{"formula": "MFM capacitor at V = 0 (film: Pca21 HfO₂ (001), both electrodes: ZrB₂ (0001) with Zr termination)", "case": "8 cation monolayers, single-domain state, abrupt contacts to AlB₂-type ZrB₂ strained onto the film, P defined relative to centrosymmetric cubic fluorite", "xc": "r2SCAN+rVV10", "remark": "not checked against measurements", "out-of-plane electric field Ez inside the film (negative if antiparallel to P) [MV/cm]": -3.7}
{"formula": "Mo/o-HfO₂/Mo stack in short circuit ((001)-oriented Pca2_1 film, (110)-oriented metal)", "case": "8 cation planes thick, bcc Mo strained to fit the film, abrupt single-domain model, polarization counted from cubic fluorite, with 1/2 O removed for each outermost cation at its top interface, polarized away from the top interface", "xc": "LDA on r2SCAN+rVV10 geometries", "remark": "not checked against measurements", "out-of-plane electric field Ez inside the film (negative if antiparallel to P) [MV/cm]": 4.3}
{"formula": "(0001)-oriented wurtzite-type Ga₀.₆₇Sc₀.₃₃N between Hf(0001) electrodes at zero bias", "case": "monodomain ordered-alloy slab of 8 cation planes, minority cations forming zigzag chains, hcp Hf strained to be commensurate with the slab", "xc": "r2SCAN+rVV10", "remark": "not checked against measurements; an interface reacted; rough, as the potential in the film isn't linear", "out-of-plane electric field Ez inside the film (negative if antiparallel to P) [MV/cm]": 2.5}
{"formula": "wurtzite Al₀.₆₇Sc₀.₃₃N(0001) capacitor with short-circuited Mo(110) electrodes", "case": "8 cation planes thick, ordered alloy with zigzag chains of the rarer cation, bcc Mo strained to fit the film, abrupt single-domain model, with Hf in place of all the outermost cations at its top interface, polarized away from the top interface", "xc": "LDA on r2SCAN+rVV10 geometries", "remark": "not checked against measurements", "out-of-plane electric field Ez inside the film (negative if antiparallel to P) [MV/cm]": 2.3}
{"formula": "wurtzite Al₀.₆₇Sc₀.₃₃N(0001) capacitor with short-circuited Pt(111) electrodes", "case": "8 cation planes thick, ordered alloy with zigzag chains of the rarer cation, fcc Pt strained to fit the film, single domain, with 1/3 O added for each outermost cation at its top interface, polarized away from the top interface", "xc": "TASK on r2SCAN+rVV10 geometries", "remark": "not checked against measurements; an interface reacted", "out-of-plane electric field Ez inside the film (negative if antiparallel to P) [MV/cm]": 4.5}
{"formula": "a shorted capacitor of polar (Pca21) Hf0.5Zr0.5O2 (001) between Si-ended CoSi2(001) electrodes", "case": "8 cation planes thick, ordered alloy, fluorite-type CoSi2 strained to fit the film, abrupt single-domain model, polarization counted from cubic fluorite, with 1/2 O removed and 1/2 N added for each outermost cation at its top interface, polarized toward the top interface", "xc": "PBEsol on r2SCAN+rVV10 geometries", "remark": "not checked against measurements; the electrode is strained by up to 5.1%", "out-of-plane electric field Ez inside the film (negative if antiparallel to P) [MV/cm]": 2.4}
{"formula": "metal-ferroelectric-metal stack of (111)-oriented Pca2_1 Hf₀.₅Zr₀.₅O₂ and Ir(111) electrodes at zero bias", "case": "tFE = 10 cation layers, ordered alloy, Ir (FCC) strained to match the FE, single domain, abrupt metal/FE interfaces, P = 0 for cubic fluorite", "xc": "TASK on r2SCAN+rVV10 geometries", "remark": "not checked against measurements", "out-of-plane electric field Ez inside the film (negative if antiparallel to P) [MV/cm]": 0.6}
{"formula": "shorted capacitor of tetragonal (P42/nmc) ZrO2 (100) between O-ended IrO2(100) electrodes", "case": "8 cation planes thick, clamped to the polar phase's lattice, pseudocubic indices, fourfold axis in the plane along the polar phase's long axis, rutile IrO2 strained to fit the film, single domain", "xc": "r2SCAN+rVV10", "remark": "not checked against measurements", "abs(Ez) in the film [MV/cm]": 0.0}
{"formula": "a shorted capacitor of polar (Pca21) ZrO2 (001) between N-ended VN(111) electrodes", "case": "8 cation planes thick, rock-salt VN strained to fit the film, abrupt single-domain model, polarization counted from cubic fluorite", "xc": "RPBE on r2SCAN+rVV10 geometries", "remark": "not checked against measurements; the electrode is strained by up to 5.0%; an electrode reconstructed", "out-of-plane electric field Ez inside the film (negative if antiparallel to P) [MV/cm]": 4.8}
{"formula": "Pt(001)/P4mm-BaTiO₃(001)/Pt(001) junction in short circuit", "case": "17-cation-plane film, BaO-ended, fcc Pt epitaxially strained to the film, abrupt interfaces, one polar domain, outermost cation layer at the top interface 100 % Sr, positive bound charge at the top interface", "xc": "LDA on r2SCAN+rVV10 geometries", "remark": "not checked against measurements", "out-of-plane electric field Ez inside the film (negative if antiparallel to P) [MV/cm]": -0.5}
{"formula": "wurtzite AlN(0001) capacitor with short-circuited Pt(111) electrodes", "case": "8 cation planes thick, fcc Pt strained to fit the film, abrupt single-domain model, with 1/3 H added for each outermost cation at its top interface, polarized toward the top interface", "xc": "RPBE on r2SCAN+rVV10 geometries", "remark": "not checked against measurements; an electrode reconstructed", "out-of-plane electric field Ez inside the film (negative if antiparallel to P) [MV/cm]": -0.6}
{"formula": "Ru/o-ZrO₂/Ru stack in short circuit ((111)-oriented Pca2_1 film, (0001)-oriented metal)", "case": "6 cation planes thick, hcp Ru strained to fit the film, abrupt single-domain model, polarization counted from cubic fluorite, with 1/2 N added for each outermost cation at its top interface, polarized toward the top interface", "xc": "LDA on r2SCAN+rVV10 geometries", "remark": "not checked against measurements", "out-of-plane electric field Ez inside the film (negative if antiparallel to P) [MV/cm]": 2.2}
{"formula": "a shorted capacitor of tetragonal (P4mm) PbZr0.5Ti0.5O3 (001) between Ir-ended IrAl(001) electrodes", "case": "16 cation planes thick, ending in (Zr,Ti)O2 below and PbO above, ordered alloy, CsCl-type IrAl strained to fit the film, abrupt single-domain model, polarized toward the top interface", "xc": "LDA on r2SCAN+rVV10 geometries", "remark": "not checked against measurements; the electrode is strained by up to 5.7%; sensitive to the k-mesh", "out-of-plane electric field Ez inside the film (negative if antiparallel to P) [MV/cm]": -0.2}
{"formula": "W/o-Hf₀.₅Zr₀.₅O₂/W stack in short circuit ((001)-oriented Pca2_1 film, (110)-oriented metal)", "case": "8 cation planes thick, ordered alloy, bcc W strained to fit the film, abrupt single-domain model, polarization counted from cubic fluorite, with W in place of all the outermost cations and 1 O added for each outermost cation at its top interface, polarized toward the top interface", "xc": "TASK on r2SCAN+rVV10 geometries", "remark": "not checked against measurements", "out-of-plane electric field Ez inside the film (negative if antiparallel to P) [MV/cm]": 0.5}
{"formula": "a shorted capacitor of polar (Pca21) Hf0.5Zr0.5O2 (001) between Mo(110) electrodes", "case": "8 cation planes thick, ordered alloy, bcc Mo strained to fit the film, abrupt single-domain model, polarization counted from cubic fluorite, with Hf in place of all the outermost cations at its top interface, polarized toward the top interface", "xc": "LDA on r2SCAN+rVV10 geometries", "remark": "not checked against measurements", "out-of-plane electric field Ez inside the film (negative if antiparallel to P) [MV/cm]": -0.2}
{"formula": "a shorted capacitor of polar (Pca21) Hf0.5Zr0.5O2 (001) between Ta-ended TaN(111) electrodes", "case": "8 cation planes thick, ordered alloy, rock-salt TaN strained to fit the film, abrupt single-domain model, polarization counted from cubic fluorite, with 1 O added for each outermost cation at its top interface, polarized away from the top interface", "xc": "LDA on r2SCAN+rVV10 geometries", "remark": "not checked against measurements", "out-of-plane electric field Ez inside the film (negative if antiparallel to P) [MV/cm]": 4.6}